Within r2SCAN meta-GGA, Ca3PtO6 (calcium platinum oxide) in R-3, #148 is found to have a phonon free energy Fph(50 K) of 60 meV atom⁻¹, a phonon free energy Fph(100 K) of 59 meV atom⁻¹, a phonon free energy Fph(200 K) of 50 meV atom⁻¹, a phonon free energy Fph(298 K) of 33 meV atom⁻¹, a phonon free energy Fph(600 K) of -56 meV atom⁻¹ and a phonon free energy Fph(1000 K) of -230 meV atom⁻¹.

ScB2C2 in Pbam, #55 was studied in r²SCAN with spin–orbit coupling (remark: The undoped crystal's own electrons and holes change the coefficient by 10 μV/K or more up to 10²¹ per cm³ at 300 K, up to 10²¹ at 600 K and up to 10²¹ at 900 K, and the second set's often at heavier doping and lower temperature too. Those values, of which some even have their sign reversed, hang on the overlap, and on giving electrons and holes the same relaxation time. r2SCAN can close a real gap), where its relaxation-time-normalized electrical conductivity of the undoped crystal at 300 K equals 390 ×10¹⁸ per Ω m s, its relaxation-time-normalized electrical conductivity of the undoped crystal at 600 K equals 390 ×10¹⁸ per Ω m s and its relaxation-time-normalized electrical conductivity of the undoped crystal at 900 K equals 390 ×10¹⁸ per Ω m s.

Within r²SCAN with spin–orbit coupling, TbIr3B2 (terbium iridium boride) in P6/mmm, #191 (remark: The undoped crystal's own electrons and holes change the coefficient by 10 μV/K or more up to 10²¹ per cm³ at 300 K, up to 10²¹ at 600 K and up to 10²¹ at 900 K, and the second set's often at heavier doping and lower temperature too. Those values, of which some even have their sign reversed, hang on the overlap, and on giving electrons and holes the same relaxation time. r2SCAN can close a real gap. In the DFT code and without spin-orbit coupling, HSE06 gives these bands no gap) is found to have a relaxation-time-normalized electrical conductivity of the undoped crystal at 300 K of 350 ×10¹⁸ per Ω m s, a relaxation-time-normalized electrical conductivity of the undoped crystal at 600 K of 360 ×10¹⁸ per Ω m s and a relaxation-time-normalized electrical conductivity of the undoped crystal at 900 K of 360 ×10¹⁸ per Ω m s.

CB electrons in Bi2(SeO3)2(SeO4) in C2/c, #15 was studied in HSE06 with spin–orbit coupling, where its thermopower at 900 K for a doping level of 1e+18 cm⁻³ equals -787 μV/K, its thermopower at 900 K for a doping level of 1e+19 cm⁻³ equals -588 μV/K, its thermopower at 900 K for a doping level of 1e+20 cm⁻³ equals -390 μV/K and its thermopower at 900 K for a doping level of 1e+21 cm⁻³ equals -199 μV/K.